{"compound": "the reaction HCOOH* → CHOH* + O* on Ru(10-15) precovered with 1.8 acac per nm²", "system": "1.69 nm² cell, acac: acetylacetonate", "method": "optB88-vdW//rev-vdW-DF2", "remark": "the same calculation in rev-vdW-DF2 missed its lab check on clean surfaces' barriers; the barrier may be far too high, as the path may not begin at the reactant's lowest pose; the barrier may be too low, as DFT didn't follow the whole path; the clean surface was searched harder than the layer; the clean surface's value is doubtful; the clean surface's cell may differ in width", "coverage-induced shift of the transition-state energy from its clean-surface value, both relative to the gas phase [eV]": -0.12}